First-principles data

crystal; space group; functional; computed minimum direct band gap [eV]
NaCaTeI; R3m, no. 160; PBEsol0; 3.974